First-principles data

## bare alpha-Al2O3 (0001), surface Al atom (bonded to 3 O, and to Cl of the adsorbate; 0.3 Å above the adsorbate-free surface's top heavy atom) beside intact adsorbed SiH3Cl, adsorbate coverage of 0.73 per nm²
r²SCAN+rVV10 results
remark: partly dissociated, with a bond stretched by over 18%; at best metastable, as a reacted form is lower; a bond of the surface opens
smallest bonded Al–O distance: 1.71 Å
largest bond length d(Al–O): 1.74 Å
interatomic distance of the Al-Cl bond (substrate to adsorbate): 2.20 Å